We ran PET-OMat-S (machine-learned potential) on TaZn3 (P-6m2) and found that its E_f is 0.05 eV per atom.

We ran PET-OMat-S (machine-learned potential) on PtAl4Pb (P4/mmm) (remark: doubtful: it relaxed to a cell whose proportions differ from the given one's by over 8%) and found that its elastic stiffness constant C11 is 121.0 GPa, its elastic stiffness constant C12 is 22.97 GPa, its elastic stiffness constant C13 is 45.76 GPa, its elastic stiffness constant C33 is 117.5 GPa and its elastic stiffness constant C44 is -4.50 GPa.